formula; space group; system; theory; remark; result
monoclinic hafnia; No. 14; Rh_Hf center, charge +1, spin 1, about C1 symmetry, nucleus: O with 1 Rh at 2.03 Å and 3 Hf at 2.17 to 2.30 Å, 2.03 Å from the atom with the most spin; DD-PBE0 on HSE06 geometries; -; "isotropic ¹⁷O hyperfine coupling a 0.27 MHz; axial ¹⁷O hyperfine coupling b (A∥ = a + 2b) 2.54 MHz; quadrupole coupling eQVzz/h of ¹⁷O -4.54 MHz; net spin on the atom (in its Voronoi cell) 0.038 electrons"
alpha-aluminum oxide; No. 167; Mn_Al center, charge 0, spin 2, about C1 symmetry, nucleus: O with 3 Al at 1.88 to 2.01 Å and 1 Mn at 1.95 Å, 1.95 Å from the atom with the most spin; r²SCAN on HSE06 geometries; in a test radical the isotropic part was over 25% off the all-electron value; "isotropic ¹⁷O hyperfine coupling a 0.47 MHz; axial ¹⁷O hyperfine coupling b (A∥ = a + 2b) 1.71 MHz"
m-zirconium dioxide; -; Au_Zr center, charge 0, spin 1/2, about C1 symmetry, nucleus: O with 2 Zr at 2.08 to 2.12 Å and 1 O at 2.38 Å, with the most spin; r²SCAN on HSE06 geometries; "this charge is never the stable one; in a test radical the isotropic part was over 25% off the all-electron value"; "isotropic ¹⁷O hyperfine coupling a -88.3 MHz; axial ¹⁷O hyperfine coupling b (A∥ = a + 2b) -112 MHz"
ordered Hf0.5Zr0.5O2; No. 7; Si_Hf-H_i associate, polar orthorhombic phase, Hf and Zr in alternate (001) planes, charge 0, spin 1/2, about C1 symmetry, nucleus: O with 1 Si at 1.64 Å, 1 Hf at 2.12 Å and 1 Zr at 2.26 Å, 1.64 Å from the atom with the most spin; PBEsol on HSE06 geometries; this charge is never the stable one; "isotropic ¹⁷O hyperfine coupling a -25.1 MHz; axial ¹⁷O hyperfine coupling b (A∥ = a + 2b) -5.47 MHz; quadrupole coupling eQVzz/h of ¹⁷O 2.96 MHz; net spin on the atom (in its Voronoi cell) 0.033 electrons"